NaBiZr<sub>2</sub>O<sub>6</sub> [C2/m, No. 12], neutral interstitial Na, 30-atom supercell, referenced to the pure elements by PBEsol => defect formation energy 0.17 eV
TaMoSe<sub>2</sub>Te<sub>2</sub> [P3m1, No. 156], neutral vacant Mo site (next to 6 Te), 36-atom supercell, referenced to the pure elements by rVV10 => defect formation energy 2.88 eV